near-interfacial Si DB (three back bonds to O) with added S in a stack of SiO2 on {0001}-oriented 4H-SiC, 4.6 Å into the amorphous SiO2 from interface 1, the Si face (0001) of 4H-SiC against SiO2 | HSE06 (remark: one site in one model) | total spin magnetic moment (q = -1) 0.00 μB | shortest bond length of the S atom, to Si, charge state -1 1.987 Å | partial charge of the sulfur atom from intrinsic atomic orbitals, charge state -1 -0.75 e
4H-SiC(0001) slab whose top Si atoms each carry one OH, ordered monolayer of the silanetriol C11H24O3Si (O-H* + R-Si(OH)3 → O-Si(OH)2R* + H2O, R = undec-10-enyl), grafting density 4.07 molecules/nm², 1 per simulation cell | rev-vdW-DF2 (remark: this kind of calculation missed its lab check; on the hexagonally stacked one of this polytype's two terraces; the silanes aren't cross-linked) | monolayer height, measured from the uncoated surface's highest atom to the molecules' highest atom with H omitted 12.5 Å